Computed values

* Rh₂MoO₆ (space group P4₂/mnm, no. 136): r2SCAN+U formation energy per atom -1.43 eV/atom
* BaGaH₅ (space group Pmn2₁, no. 31): DFT (r2SCAN) cell volume per atom 14.0 A^3/atom
* CaSnN₂ (space group I4̄2d, no. 122): a calculation of effective masses (r2SCAN on HSE06's structure, without spin-orbit coupling) average effective mass of holes 1.35 m_e, m*_DOS,e 0.28 m_e, electron effective mass in the lightest direction 0.23 m_e, m*_e along the heaviest axis 0.32 m_e, energy separation to the next conduction band at the CBM 2.80 eV, hole density-of-states effective mass 2.64 m_e
* CuAlSn2As4 (space group I-4): hybrid DFT (HSE06) theoretical smallest direct gap 0.63 eV, density 5.24 g/cc